formula, system, method, remark, overall energy of reaction per atom etched [eV]
fluorinated α-Al2O3(0001) with 10.2 F/nm², "reaction Al* + 3 F* + 2 Si(CH3)3(OCH3)(g) → Al vacancy + AlF(OCH3)2(g) + 2 SiF(CH3)3(g) at a top Al atom (originally bonded to 3 F and 3 O), rebuilt surface geometry, in-plane cell area 1.37 nm²", RPBE//r2SCAN+rVV10, "r2SCAN+rVV10 missed its lab check on which materials etch; the starting site has a lower form; the surface has many rebuilt forms, and lower ones may exist", 2.69
clean (111) surface of bixbyite In2O3, "reaction In* + 3 CH3OH(g) → In vacancy holding 3 H + In(OCH3)3(g) at a top In atom (originally bonded to 5 O), A = 1.78 nm² per surface cell", ωB97M-V//r2SCAN+rVV10, r2SCAN+rVV10 missed its lab check on which materials etch, 1.69
LaF3(0001), "reaction La* + 3 F* + N2H4(g) → La vacancy + LaF3(N2H4)(g) at a top La atom (originally bonded to 9 F), 1.33 nm² cell", r2SCAN+rVV10, not checked against measurements, 5.21
CoCl2(10-14) surface, "reaction Co* + 2 Cl* + 2 CH3OH(g) → Co vacancy + Co(OCH3)2(g) + 2 HCl(g) at a top Co atom (originally bonded to 5 Cl), A = 1.49 nm² per surface cell", r2SCAN+rVV10, this method missed its lab check on which materials etch, 4.29